DFT results

compound  system  method  remark  zero-point energy correction to the transition-state energy relative to the free gas and the empty glass [eV]
a-Al<sub>3</sub>O<sub>3</sub>N  reaction Al-O + H2 → Al-H + H-O of one molecule with one Al-O bond, attack at Al bearing 2 O and 2 N, one 1.79 Å bond chosen as representative, leaving O attached to 3 Al with its other bonds 119° and 139° from it  r2SCAN+rVV10  a learned potential made the glass; other bonds change too; rough, as the saddle's unstable mode wasn't resolved; the attacked bond doesn't fully break  0.21
BPSG with an atomic ratio B:P:Si = 3:2:14 (modeled as Si<sub>28</sub>B<sub>6</sub>P<sub>4</sub>O<sub>75</sub>)  reaction P-O + H2S → P-SH + H-O of one molecule with one P-O bond, one reaction site chosen for a low transition state: 1.58 Å bond, attacked P 4-fold coordinated by O, leaving O linked to 1 P and 1 Si at 131° from the bond  r2SCAN+rVV10  the glass is a bond-switching model; other bonds change too; the highest of 2 saddles; a higher saddle may lie on the way  0.12